First-principles data

r²SCAN+rVV10 gives Na1 Pa1 Se6 Y2 (R3, rhombohedral) a zz component of the Na electric-field-gradient tensor in its principal axis system of 0.26 ×10²¹ V/m², a η of the EFG at Na of 0.00, a modulus of the sodium nuclear quadrupole coupling e²Qq/h of 0.663 MHz, a position of the highest-frequency peak in the sodium NQR spectrum of 0.331 MHz, a zz component of the Pa electric-field-gradient tensor in its principal axis system of -4.50 ×10²¹ V/m² and a η of the EFG at Pa of 0.00.

r2SCAN predicts that Ga5 Rh4 Y2 (Fmmm, orthorhombic) has a zz component of the Y electric-field-gradient tensor in its principal axis system of 13.0 ×10²¹ V/m², a η of the EFG at Y of 0.37, a zz component of the Rh electric-field-gradient tensor in its principal axis system of 5.55 ×10²¹ V/m² and a η of the EFG at Rh of 0.58.

r2SCAN predicts that Au1 Co1 Rh2 Sc4 (R-3m, rhombohedral) has a zz component of the Co electric-field-gradient tensor in its principal axis system of 0.63 ×10²¹ V/m², a η of the EFG at Co of 0.00, a modulus of the cobalt nuclear quadrupole coupling e²Qq/h of 6.44 MHz, a position of the highest-frequency peak in the cobalt NQR spectrum of 1.38 MHz, a zz component of the Rh electric-field-gradient tensor in its principal axis system of 0.55 ×10²¹ V/m² and a η of the EFG at Rh of 0.00.

r²SCAN+U gives SrCa7Mn5Ti3O24 (Cm) a zz component of the Sr electric-field-gradient tensor in its principal axis system of -4.21 ×10²¹ V/m², a η of the EFG at Sr of 0.91, a modulus of the strontium nuclear quadrupole coupling e²Qq/h of 31.0 MHz and a position of the highest-frequency peak in the strontium NQR spectrum of 4.80 MHz.

r2SCAN gives Y2TiSi2 (P4/mbm) a zz component of the Si electric-field-gradient tensor in its principal axis system of 2.44 ×10²¹ V/m² and a η of the EFG at Si of 0.09.

r2SCAN predicts that Mg2 O4 Sn1 (Pbam, orthorhombic) has a zz component of the Mg electric-field-gradient tensor in its principal axis system of 1.31 ×10²¹ V/m², a η of the EFG at Mg of 0.94, a modulus of the magnesium nuclear quadrupole coupling e²Qq/h of 6.29 MHz, a position of the highest-frequency peak in the magnesium NQR spectrum of 1.68 MHz, a zz component of the Sn electric-field-gradient tensor in its principal axis system of 5.46 ×10²¹ V/m² and a η of the EFG at Sn of 0.68.

r2SCAN gives C2 Cr1 Y1 (P63/mmc, hexagonal) a zz component of the C electric-field-gradient tensor in its principal axis system of -0.22 ×10²¹ V/m² and a η of the EFG at C of 0.36.

r2SCAN predicts that Au1 Si1 (C2/m, monoclinic) has a zz component of the Si electric-field-gradient tensor in its principal axis system of 3.10 ×10²¹ V/m² and a η of the EFG at Si of 0.56.